At the HSE06 level, the point defect Re(Hf) in monoclinic HfO2 (charge-state-specific ground-state geometry) (remark: not checked against measurements) shows a relaxation volume (charge 0) of -0.5 Å³.
According to LAK on r2SCAN geometries, an O atom (bonded to 2 In and 1 Zn; 3.55 Å from the defect) at an O vacancy holding two H (charge 0; as two H on metals; the missing O was bonded to 2 In and 1 Zn; nearest metals In at 2.1 Å, In at 2.5 Å, Zn at 2.5 Å, Zn at 2.6 Å and Zn at 3.7 Å) in amorphous InGaZnO4 of low density (4.75 g/cm³) (remark: such values missed their lab check; a learned potential made the glass) has a quadrupole coupling C_Q of ¹⁷O of 5.09 MHz.
According to ωB97M-V/SMD//B3LYP-D4, the third intermediate in the aqueous cleavage of the Si-N bond of Si(NH2)3-NHSi(NH2)3 (a cluster model of silicon nitride) by HF with H3O⁺ (3 further explicit waters, etchant at 1 mol/L, its parts already together, associative path; at this point: adduct) has a Si-N Wiberg bond order (bond to the leaving group) of 0.66, an intrinsic atomic orbital charge on the central Si of 1.76 e and an intrinsic atomic orbital charge on the leaving N of -1.20 e.
At the rev-vdW-DF2 level, adsorbed CH3CH on Rh(111) (remark: this method missed its lab check; some starts fell apart, so it may be short-lived) shows a formation energy (against CH4(g) and H2(g)) of 1.10 eV.
At the r2SCAN+rVV10 level, MoCl5 adsorbed on a full inhibitor layer of benzenethiol (bound by PhSH → C6H5* + S* + ½ H2; 2.0 per nm²), less one molecule per cell, on pristine Mo(110) (1.54 nm² surface unit cell) (remark: not checked against measurements) shows a molecular adsorption energy (negative if bound) of -6.84 eV.
At the harmonic transition-state theory on optB88-vdW//rev-vdW-DF2 level, the reaction CH2CN* → CHCN* + H* on Si-terminated CoSi2(111) (remark: the same calculation in rev-vdW-DF2 missed its lab check on barriers) shows a log10 of the forward rate constant in s⁻¹ (200 °C) of 4.9, a log10 of the forward rate constant in s⁻¹ (300 °C) of 6.5, a log10 of the forward rate constant in s⁻¹ (400 °C) of 7.7 and a log10 of the backward rate constant in s⁻¹ (300 °C, per site at unit coverages) of 6.8.
According to DD-PBE0 on HSE06 geometries, the (V(Si)–S(Si)) defect complex in diamond cubic Si (charge -1, spin 1/2, about Cs symmetry, nucleus: Si with 4 Si at 2.36 Å, 4.09 Å from the atom with the most spin, mean of 2 alike) (remark: sensitive to the k-mesh) has a net spin on the atom (in its Voronoi cell) of 0.016 electrons.
At the PBEsol ΔSCF on r2SCAN geometries level, the point defect Ge(Si) in α-quartz SiO2 in P3_221 (charge 0, atom: Si with 4 O at 1.61 to 1.62 Å, 4.9 Å from the defect) (remark: such values missed their lab check; the frozen core may make Si's shifts 10 to 20% too large) shows a core-level Si 2p binding-energy shift (relative to the perfect crystal) of 0.03 eV.
At the HSE06 on r2SCAN geometries level, an In atom (bonded to 5 O; 2.04 Å from the defect) at an O vacancy (charge +2; the missing O was bonded to 2 In and 2 Zn; nearest metals In at 2.0 Å, Zn at 2.4 Å, In at 2.7 Å, Zn at 2.8 Å and In at 3.4 Å) in amorphous In-Ga-Zn oxide (In:Ga:Zn = 4:1:1) (remark: such values missed their lab check, which had only other elements; a learned potential made the glass; includes a lasting rearrangement of the glass; the sign means little, as η is near 1) shows a quadrupole coupling C_Q of ¹¹⁵In of 310 MHz.
According to ωB97X-D3(BJ), gaseous AgCl(C2H4)⁻ (doublet, anion of: chloro(ethylene)silver) has a Hirshfeld charge on the Ag atom of 0.11 e, a Hirshfeld charge on the Cl atom of -0.58 e, a Hirshfeld charge on the ethylene ligand of -0.53 e, a Hirshfeld spin population on the Ag atom of 0.16, a Hirshfeld spin population on the Cl atom of 0.01 and a Hirshfeld spin population on the ethylene ligand of 0.83.
According to rev-vdW-DF2, adsorbed CH3C(CH3)O on Co(0001) (remark: this method missed its lab check on binding energies) has a harmonic free energy of adsorption at 10 Pa (200 °C) of 0.47 eV, a harmonic free energy of adsorption at 10 Pa (300 °C) of 0.75 eV and a harmonic free energy of adsorption at 10 Pa (400 °C) of 1.03 eV.
According to G0W0@r2SCAN on r2SCAN+rVV10 geometries, wurtzite-phase AlN ((0001) film, equibiaxial strain -3% (tensile positive)) (remark: the same calculation in HSE06 missed its lab check) has a computed band gap of 6.89 eV.
According to RPBE//rev-vdW-DF2, the reaction Ta(N(CH3)2)3(NH3)* → Ta(HN(CH3)2)(N(CH3)2)2(NH2)* on N-terminated ε-TaN(10-11) (remark: this method puts whole depositions too far uphill) has a reaction energy (each species adsorbed separately) of -0.22 eV.
At the LAK on r2SCAN geometries level, ZnO (P63mc) with Mo on 2.08% of the Zn sites (8.8×10²⁰ cm⁻³) (periodic array of neutral dopants, at the undoped r2SCAN lattice, no spin-orbit coupling) (remark: not checked against measurements) shows a mean energy of the second-lowest minority-spin Mo d level in the conduction band (above the valence band edge) of 3.81 eV, a bottom of the second-lowest minority-spin Mo d level in the conduction band (above the valence band edge) of 3.33 eV, a top of the second-lowest minority-spin Mo d level in the conduction band (above the valence band edge) of 4.42 eV, a filling of the second-lowest minority-spin Mo d level in the conduction band of 0.0 % and a share on Mo of the second-lowest minority-spin Mo d level in the conduction band of 57 %.
At the HSE06 on r2SCAN geometries level, an In atom (bonded to 6 O at 2.06 to 2.38 Å) in amorphous oxide of In and Zn in the atomic ratio 1:1 (pristine structure from quench run 1) (remark: such values missed their lab check, which had only other elements; a learned potential made the glass; the sign means little, as η is near 1) shows a quadrupole coupling C_Q of ¹¹⁵In of -74 MHz.
At the HSE06 level, the point defect Zn(Ti) in cubic SrTiO3 in Pm-3m shows a distance from the Zn atom to its nearest neighbour, O (charge +2) of 1.92 Å, a displacement of the Zn atom from the lattice site (charge +2) of 0.20 Å, a distance from the Zn atom to its nearest neighbour, O (charge +1) of 1.89 Å, a displacement of the Zn atom from the lattice site (charge +1) of 0.30 Å, a distance from the Zn atom to its nearest neighbour, O (charge -2) of 2.05 Å and a displacement of the Zn atom from the lattice site (charge -2) of 0.00 Å.
At the r2SCAN+rVV10 level, the reaction Si-N + H2O → Si-OH + H-N of one molecule with one Si-N bond in amorphous Si2N2O (at one 1.75 Å bond picked as typical, with the attacked Si bonded to 4 N, and the leaving N to 3 Si at angles of 90° and 151° to the bond, before the molecule comes) (remark: a learned potential made the glass) shows a Bader charge of the attacked Si of 3.11 e and a Bader charge of the leaving N of -2.29 e.
At the r2SCAN+rVV10//rev-vdW-DF2 level, the elementary step CHCHCHC* + * → CCHCHC* + H* on W(110) (remark: not checked against measurements) shows a reaction energy (each species adsorbed separately) of -0.47 eV.
At the transition-state theory on optB88-vdW//r2SCAN+rVV10 level, the reaction Hf(OiPr)4 → Hf(OiPr)3* + OiPr* (Hf(OiPr)4 = tetraisopropoxohafnium) at a full inhibitor layer of butanethiol (bound by BuSH → C4H9S* + ½ H2; 5.7 per nm²) on pristine Ru(0001) (1.57 nm² supercell, gas pressure 10 Pa) (remark: not checked against measurements; a surface atom is drawn up, over an unknown barrier; from a constrained structure, not a true saddle; its electronic state is in doubt; the final products' energy is unknown; with estimated vibrations) shows a log10 of the net rate per site in s⁻¹, ignoring competing reactions (150 °C) of -87.4, a log10 of the net rate per site in s⁻¹, ignoring competing reactions (250 °C) of -71.7 and a log10 of the net rate per site in s⁻¹, ignoring competing reactions (350 °C) of -61.1.
At the HSE06 on r2SCAN+rVV10 geometries level, tetragonal (P42/nmc) ZrO2 doped with 12.5 cation% Ce clustered on neighboring cation sites (Zr28Ce4O64 cell at its equilibrium lattice parameters) (remark: the same calculation in r2SCAN+rVV10 missed its lab check) shows an energy relative to the polar Pca21 phase of 14.8 meV per formula unit.
At the CCSD(T)//ωB97X-D3(BJ) level, the gas-phase dissociative electron attachment e⁻ + GaCl(OMe) → Ga(OMe) + Cl⁻ (remark: not checked against measurements) shows a thermochemical threshold energy at 0 K of -1.45 eV.
At the ωB97X-D3(BJ) level, the transition state of the gas-phase oxidative addition WCp2 + H2 → WH2Cp2 (singlet path) (remark: spin-contaminated) shows a H-H distance (breaking bond) of 0.77 Å, a H-H Mayer bond order (breaking bond) of 0.91, a W-H distance (shorter forming bond) of 2.69 Å, a W-H Mayer bond order (shorter forming bond) of 0.08, a W-H distance (longer forming bond) of 2.74 Å and a W-H Mayer bond order (longer forming bond) of 0.07.
At the BEEF-vdW on rescaled rev-vdW-DF2 geometries level, In-substituted Al3Ti(110) (Al-terminated, one Al → In, site depth 1.1 Å) (remark: the same calculation in rev-vdW-DF2 missed its lab check on pure metals; reference state: not fully relaxed) shows a segregation energy (from the like site 4.0 Å deep, negative if this site is favored) of -0.45 eV.
At the HSE06 on r2SCAN geometries level, an O atom (bonded to 3 In and 1 Ga at 2.00 to 2.23 Å) in amorphous oxide of In and Ga in the atomic ratio 1:2 (pristine structure from quench run 2) (remark: such values missed their lab check; a learned potential made the glass) shows a quadrupole coupling C_Q of ¹⁷O of 1.69 MHz.